Within r2SCAN+D4, TaSc6Te7I7 (#147) is found to have a K0 of 19 GPa. Within rev-vdW-DF2, Pm4C2O (#166) is found to have an atomic volume of 20.4 Å³/atom. Zn5MgO6 (#157) was studied in r²SCAN, where its crystallographic density Dx equals 5.24 g/cm³, its E_hull (compound itself excluded from the hull) equals 16 meV atom⁻¹ and its cohesive energy equals 4.02 eV per atom. SnTh4Y2Se12 (#162) was studied in r2SCAN+rVV10, where its K0 equals 30 GPa. Within r²SCAN, SnAlGaMgN4 (#114) is found to have a G of 87 GPa and a modulus of elasticity in tension of 220 GPa. Within revTPSS, IrPt (P4/nmm) is found to have a crystallographic density Dx of 22.15 g/cm³ and an electronic density of states at the Fermi level N(EF) of 0.99 per eV per atom. InBr (Cmcm) was studied in r2SCAN+rVV10, where its G equals 10 GPa and its modulus of elasticity in tension equals 25 GPa. The (107) surface of MoC (molybdenum monocarbide) (#71) was studied in GGA-PBEsol, where its γ_surf equals 2.86 J m-2. Within r2SCAN+U (on a learned potential's structures, which DFT didn't relax again where its forces were small, with any size correction from that potential's own relaxations), CrFe2La3O9 (#24) (ion: O, by: vacancy, directions: 3) is found to have a migration barrier Em for 3D O diffusion by the vacancy mechanism of 0.69 eV. Within r²SCAN, an Al3Pd2Li(0001) slab (#164) is found to have a γ_surf of 1.23 J m-2. Within r²SCAN, Ni8OSe15 (#8) is found to have an atomic volume of 18.2 Å³/atom. Within r²SCAN, Be2GeSiN4 (#82) is found to have an E_form of -1.06 eV per atom. Within r²SCAN, an In2PtBa(130) slab (#63) is found to have a γ_surf of 0.68 J m-2. Pt4Zn5Mg3O16 (#10) was studied in HSE, where its net spin moment equals 0.00 μB per atom. Ga5IrSi3O15 (P-1) was studied in HSE, where its net spin moment equals 0.00 μB per atom. A Be dopant on an Al site in AlAgSeS (#1) was studied in the study of a defect (r2SCAN+rVV10, against HSE06's band edges, with one trapped carrier's self-interaction removed), where its defect formation enthalpy at mid-gap EF under the growth conditions most favourable to the defect equals 0.37 eV. Hg4MgTeSe4 (#82) was studied in HSE, where its computed smallest direct gap equals 0.58 eV and its computed band-gap energy (incl. SOC) equals 0.41 eV. Within the study of a defect in DD-RSH-CAM (with r2SCAN+rVV10's lattice and size correction), an As vacancy in K2SiAs2 (#72) is found to have a donor level below the CBM (DD-RSH-CAM) of 0.98 eV, a defect acceptor ionization energy EA − EV from DD-RSH-CAM of 1.36 eV and a depth of the deepest As vacancy level from the nearest band edge (DD-RSH-CAM) of 0.98 eV. Pd22Ni9Tc33 (#187) was studied in r²SCAN, where its atomic volume equals 13.8 Å³/atom. MgSrO2 (#123) was studied in r2SCAN+U, where its net spin moment equals 0.00 μB per atom. Within r2SCAN+rVV10, Sn7RhGaAg15Se8S16 (#1) is found to have a max. atomic moment of 1.48 Bohr magnetons, a saturation magnetization of 0.00 T and a FM stabilisation energy against the most favourable competing order of -6 meV per magnetic atom. Within r²SCAN, SnIr2Sb (#59) is found to have a K0 of 169 GPa. Within r²SCAN, RuSn2SrBa3O10 (#65) (remark: the magnetic order is undecided) is found to have a max. atomic moment of 1.20 Bohr magnetons, a saturation magnetization of 0.10 T, an abs((N_↑ − N_↓)/(N_↑ + N_↓)) at EF of 88 % and a FM stabilisation energy against the most favourable competing order of 0.0 meV per magnetic atom. Within r²SCAN, Mn2ZnCaN4 (#160) is found to have an E_form of -0.54 eV per atom.